Within r2SCAN+rVV10, a supported ruthenium cluster of 4 atoms on uncovered CoSi$_{2}$(111) (Si-Co-Si trilayer-terminated) (lowest form found, unreacted with the surface) (remark: this method missed its lab check; a much lower form counts as reacted only by a slightly stretched bond; rests on an intact structure that is metastable against reacting with the surface; the flat form isn't level) is found to have an adatom detachment energy (one atom, final state an isolated adatom) of 0.12 eV.